Simulation summary

At the PET-OMat-S (machine-learned potential) level, orthorhombic Ta2TiMo5 (space group Fmmm, orthorhombic) shows a volume of 16.3 Å³ per atom.
According to PBEsol, the tetragonal TaNbC2(101) surface (space group I41/amd, tetragonal) (film 11.9 angstroms in thickness) has a γ_surf of 2.57 J/m².
According to HSE06, rhombohedral KMg2Cd2As3 (space group R-3m, rhombohedral) has a calculated smallest valence-to-conduction band gap at the same k-point of 0.808 eV.
According to LDA, the tetragonal Cu2AlBS4(100) surface (space group I-4, tetragonal) (film 10.1 angstroms in thickness) has an ionization potential (IP) of 5.76 eV.